{"compound": "PbSc3Te6", "space_group": "C2/m", "system": "(13-1) surface", "method": "r²SCAN", "surface formation energy [J m⁻²]": 0.29}